DFT results

Formula & Case & Theory & Remark & Surface-normal component of the infrared intensity per cell [km/mol] \\
\hline
α-cristobalite SiO2(101) with 4.9 single silanols per nm² & band of the O-H stretch of hydrogen-bonded OH bonded to Si (the lower in wavenumber of 2 such; one mode per cell) at the reacting site after the step O-H* + SiMe3(NC4H8) → O-SiMe2(NC4H8)* + CH4, 1.6 nm² cell & rev-vdW-DF2 & not checked against measurements; the product may have lower forms & 1200 \\